r²SCAN gives RbIn2TlSe4 in P-6m2 a ΔE_f of -0.84 eV/atom.

r²SCAN gives Ni5PtAl2 in I4/mmm a ΔE_f of -0.49 eV/atom.

r2SCAN+D3(BJ)-ATM predicts that C10H8As3O6V in C2 has a ΔE_f of -0.24 eV/atom.

WC gives RbAg3Br6 in Cmmm (remark: doubtful: it includes the strain energy of another functional's geometry) a ΔE_f of -0.70 eV/atom.

BEEF-vdW gives LuTi3N4 in P63/mmc (remark: doubtful: it includes the strain energy of another functional's geometry) a ΔE_f of -1.59 eV/atom.

RPA@PBEsol predicts that YFe2Al2 in I4/mmm (spin-polarized, FM) (remark: doubtful: it includes the strain energy of another functional's geometry) has a ΔE_f of -0.16 eV/atom.

TM gives CrCo2B4 in Immm a ΔE_f of -0.46 eV/atom.

r²SCAN gives Ca2Ni3As in R-3m a ΔE_f of -0.39 eV/atom.

AM05 gives MgAg2MoSe4 in I-4 (remark: not the ground state) a ΔE_f of -0.25 eV/atom.

vdW-DF predicts that Pb7Se6Te in R3m (remark: doubtful: it includes the strain energy of another functional's geometry) has a ΔE_f of -0.44 eV/atom.

PBEsol predicts that Pt2Cu4Al in C2/m has a ΔE_f of -0.30 eV/atom.

WC gives CaCoAuSi2 in I-4m2 (remark: doubtful: it includes the strain energy of another functional's geometry) a ΔE_f of -0.50 eV/atom.

MACE-MPA-0 (machine-learned potential) predicts that AgGaSe2 in Ibam (remark: doubtful: it relaxed to a cell whose proportions differ from the given one's by over 8%) has a ΔE_f of -0.40 eV/atom. When AgGaSe2 (I-42d) is measured, the formation enthalpy is -239.4 kJ/mol (298 K, EMF).

PBEsol gives BaTiAs2 in P63/mmc a ΔE_f of -0.91 eV/atom.

r²SCAN predicts that AgAu4AlSn2 in Pmm2 has a ΔE_f of -0.01 eV/atom.

r²SCAN gives TaW4MoC6 in P3m1 a ΔE_f of 0.34 eV/atom.

MACE-MPA-0 (machine-learned potential) gives TaPt3 in Fm-3m a ΔE_f of -0.47 eV/atom.

PBEsol predicts that Sn4SiGe3 in R3m has a ΔE_f of 0.10 eV/atom.

MACE-MPA-0 (machine-learned potential) predicts that Co2NiIr2Al5 in P1 (P1-type ordering) has a ΔE_f of -0.74 eV/atom.

RPA@r2SCAN gives Ta3CoNi2Si3 in P3m1 a ΔE_f of -0.13 eV/atom.

HSE06+D3(BJ) predicts that Ti3Se2Te4 in P-3m1 has a ΔE_f of -0.97 eV/atom.

PBEsol gives VMo2 in I4/mmm a ΔE_f of -0.13 eV/atom.

PET-MAD-S 1.6 (machine-learned potential) gives V4N3 in I4/mmm a ΔE_f of -1.19 eV/atom.

vdW-DF predicts that LiSc2CSn in P4/mmm (remark: doubtful: it includes the strain energy of another functional's geometry) has a ΔE_f of -0.55 eV/atom.